Computed values

clean copper (111) surface, reaction Mo(NtBu)2(NMe2)2 → C12H29MoN4* + H* (by C-H scission; Mo(NtBu)2(NMe2)2 = bis(tert-butylimido)bis(dimethylamido)molybdenum), 1.48 nm² cell, gas at 10 Pa
functional: transition-state theory on optB88-vdW//r2SCAN+rVV10
remark: r2SCAN+rVV10 missed its lab check on sticking probabilities; with estimated vibrations
activation energy for reaction out of the adsorbed state from the Arrhenius equation at 250 °C: 1.02 eV
log10 of the rate constant from the adsorbed state in s⁻¹ at 250 °C: 3.9
log10(k$_{rev}$/s⁻¹) at 250 °C: 7.6
base-10 logarithm of the reactive sticking coefficient, 250 °C: -5.6

clean tungsten (110) surface, reaction AlEt3 → AlEt2* + Et* (AlEt3 = triethylaluminium) at a full inhibitor layer of (dimethylamino)trimethylsilane (bound by SiMe3(NMe2) → SiC5H14N* + ½ H2; 2.0 per nm²), less one molecule per cell,, 1.48 nm² cell, gas at 10 Pa
functional: transition-state theory on optB88-vdW//r2SCAN+rVV10
remark: not checked against measurements; with estimated vibrations
activation energy for reaction out of the adsorbed state from the Arrhenius equation at 250 °C: 0.29 eV
log10 of the rate constant from the adsorbed state in s⁻¹ at 250 °C: 10.3
log10(k$_{rev}$/s⁻¹) at 250 °C: 10.4
log10(forward TOF / s⁻¹) at 250 °C, without the back reaction: 4.3

methylated amorphous SiO2 (a model of SiOCH), with 2.8 Si-CH3 and 1.4 OH per nm², reaction O-H* + RuCp2 → O-Ru(C5H5)* + CpH (RuCp2 = bis(cyclopentadienyl)ruthenium) at a full inhibitor layer of bis(dimethylamino)dimethylsilane (bound by SiMe2(NMe2)2 + H* → SiC4H12N* + C2H7N; 0.7 per nm²), 1.45 nm² cell, gas at 10 Pa
functional: transition-state theory on r2SCAN+rVV10
remark: not checked against measurements; one patch of a glass that a learned potential made; the slab may have a lower form; with estimated vibrations
activation energy for reaction out of the adsorbed state from the Arrhenius equation at 250 °C: 2.38 eV
log10 of the pre-exponential factor for the reaction from the adsorbed state in s⁻¹ at 250 °C: 12.0
log10 of the rate constant from the adsorbed state in s⁻¹ at 250 °C: -10.9
log10(k$_{rev}$/s⁻¹) at 250 °C: 6.8
E$_a$ for desorption of the gaseous product (Arrhenius, 250 °C): 1.44 eV
log10 of the frequency factor for desorption of the gaseous product in s⁻¹ at 250 °C: 18.6

clean molybdenum (110) surface, reaction aniline → NHPh* + H* (by N-H scission), 1.12 nm² cell, gas at 10 Pa
functional: transition-state theory on r2SCAN+rVV10
remark: this method missed its lab check on sticking probabilities
activation energy for reaction out of the adsorbed state from the Arrhenius equation at 250 °C: 0.75 eV
log10 of the pre-exponential factor for the reaction from the adsorbed state in s⁻¹ at 250 °C: 13.4
log10 of the rate constant from the adsorbed state in s⁻¹ at 250 °C: 6.2
log10(k$_{rev}$/s⁻¹) at 250 °C: 2.2
base-10 logarithm of the reactive sticking coefficient, 250 °C: 0.0

hydroxylated m-ZrO$_2$($\bar{1}$11) with 4.5 × 10¹⁴ bridging OH/cm², reaction Ru(tmm)(CO)3 → Ru(tmm)(CO)2* + CO (Ru(tmm)(CO)3 = tricarbonyl(trimethylenemethane)ruthenium) at a full inhibitor layer of bis(dimethylamino)dimethylsilane (bound by SiMe2(NMe2)2 + H* → SiC4H12N* + C2H7N; 2.3 per nm²), less one molecule per cell,, 1.33 nm² cell, gas at 10 Pa
functional: transition-state theory on rev-vdW-DF2//r2SCAN+rVV10
remark: not checked against measurements; an unconfirmed saddle; with estimated vibrations
activation energy for reaction out of the adsorbed state from the Arrhenius equation at 250 °C: 1.61 eV
log10 of the rate constant from the adsorbed state in s⁻¹ at 250 °C: -2.5
log10(k$_{rev}$/s⁻¹) at 250 °C: 9.2
base-10 logarithm of the reactive sticking coefficient, 250 °C: -12.5

amorphous Si$_3$N$_4$ surface with 4.3 NH$_2$ nm⁻² and 4.3 NH nm⁻², reaction Ru(tmm)(CO)3 → Ru(tmm)(CO)2* + CO (Ru(tmm)(CO)3 = tricarbonyl(trimethylenemethane)ruthenium) at a full inhibitor layer of dichlorodimethylsilane (bound by SiMe2Cl2 + H* → SiC2H6Cl* + HCl; 2.6 per nm²), less one molecule per cell,, 1.16 nm² cell, gas at 10 Pa
functional: transition-state theory on HSE06-D3(BJ)//r2SCAN+rVV10
remark: not checked against measurements; an unconfirmed saddle; its edge-sharing tetrahedra may be unusually reactive; one patch of a glass that a learned potential made; the slab has a lower form; with estimated vibrations
activation energy for reaction out of the adsorbed state from the Arrhenius equation at 250 °C: 1.83 eV
log10 of the rate constant from the adsorbed state in s⁻¹ at 250 °C: -4.2
log10(k$_{rev}$/s⁻¹) at 250 °C: 7.1
base-10 logarithm of the reactive sticking coefficient, 250 °C: -16.9

amorphous Al$_2$O$_3$ with 7.2 OH per 100 Å² of surface, reaction O-H* + AlMe2(OiPr) → O-AlMe2* + iPrOH (AlMe2(OiPr) = isopropoxodimethylaluminium) at a full inhibitor layer of acetylacetone (enol) (bound by Hacac + OH* → C5H7O2* + H2O; 3.6 per nm²), less one molecule per cell,, 1.11 nm² cell, gas at 10 Pa
functional: transition-state theory on r2SCAN+rVV10
remark: not checked against measurements; from a constrained structure, not a true saddle; one patch of a glass that a learned potential made; the slab has a lower form; with estimated vibrations
activation energy for reaction out of the adsorbed state from the Arrhenius equation at 250 °C: 0.47 eV
log10 of the pre-exponential factor for the reaction from the adsorbed state in s⁻¹ at 250 °C: 13.9
log10 of the rate constant from the adsorbed state in s⁻¹ at 250 °C: 9.4
base-10 logarithm of the reactive sticking coefficient, 250 °C: 0.0

amorphous HfO$_2$ with 6.7 OH per 100 Å² of surface, reaction O-H* + MoCl5 → O-MoCl4* + HCl at a full inhibitor layer of aniline (bound by aniline + OH* → C6H6N* + H2O; 4.2 per nm²), less one molecule per cell,, 1.19 nm² cell, gas at 10 Pa
functional: transition-state theory on r2SCAN+rVV10
remark: not checked against measurements; one patch of a glass that a learned potential made; with estimated vibrations
activation energy for reaction out of the adsorbed state from the Arrhenius equation at 400 °C: 0.86 eV
log10 of the pre-exponential factor for the reaction from the adsorbed state in s⁻¹ at 400 °C: 13.5
log10 of the rate constant from the adsorbed state in s⁻¹ at 400 °C: 7.0
base-10 logarithm of the reactive sticking coefficient, 400 °C: 0.0

bare Ru(0001), reaction C5H14NSi* + H2O → SiMe3(NMe2) + OH* at a full inhibitor layer of (dimethylamino)trimethylsilane (bound by SiMe3(NMe2) → SiC5H14N* + ½ H2; 1.9 per nm²), 1.57 nm² cell, gas at 10 Pa
functional: transition-state theory on r2SCAN+rVV10
remark: this method missed its lab check on layers' densities and losses
activation energy for reaction out of the adsorbed state from the Arrhenius equation at 250 °C: 0.87 eV
log10 of the pre-exponential factor for the reaction from the adsorbed state in s⁻¹ at 250 °C: 13.2
log10 of the rate constant from the adsorbed state in s⁻¹ at 250 °C: 4.8
log10(k$_{rev}$/s⁻¹) at 250 °C: 5.8
E$_a$ for desorption of the gaseous product (Arrhenius, 250 °C): 1.12 eV
log10 of the frequency factor for desorption of the gaseous product in s⁻¹ at 250 °C: 18.8

bare TiN(100), reaction SiMe2(nBu)(NMe2) → C8H20NSi* + H* (by C-H scission, on the surface's metal atoms; SiMe2(nBu)(NMe2) = butyl(dimethylamino)dimethylsilane), 1.16 nm² cell, gas at 10 Pa
functional: transition-state theory on r2SCAN+rVV10
remark: this method missed its lab check on sticking probabilities; crowded by its periodic images
activation energy for reaction out of the adsorbed state from the Arrhenius equation at 250 °C: 1.37 eV
log10 of the pre-exponential factor for the reaction from the adsorbed state in s⁻¹ at 250 °C: 12.3
log10 of the rate constant from the adsorbed state in s⁻¹ at 250 °C: -0.9
log10(k$_{rev}$/s⁻¹) at 250 °C: 0.3
base-10 logarithm of the reactive sticking coefficient, 250 °C: -7.4

amorphous TiO$_2$ with 4.1 OH per 100 Å² of surface, reaction O-[C3H9Si]* + Hf(NMe2)4 → O-Hf(NMe2)3* + [C3H9Si]NMe2 (Hf(NMe2)4 = tetrakis(dimethylamido)hafnium) at a full inhibitor layer of (dimethylamino)trimethylsilane (bound by SiMe3(NMe2) + H* → SiC3H9* + C2H7N; 3.4 per nm²), 1.46 nm² cell, gas at 10 Pa
functional: transition-state theory on rev-vdW-DF2//r2SCAN+rVV10
remark: not checked against measurements; from a constrained structure, not a true saddle; one patch of a glass that a learned potential made; with estimated vibrations
activation energy for reaction out of the adsorbed state from the Arrhenius equation at 250 °C: 1.57 eV
log10 of the rate constant from the adsorbed state in s⁻¹ at 250 °C: -5.9
log10(k$_{rev}$/s⁻¹) at 250 °C: 2.7
base-10 logarithm of the reactive sticking coefficient, 250 °C: -20.6